DFT results

YZnPb (No. 216)
functional: PET-OMAD-S (machine-learned potential)
compression modulus: 55 GPa

ordered ZnTe0.75S0.25 (No. 215)
functional: DFT (PBEsol)
compression modulus: 56 GPa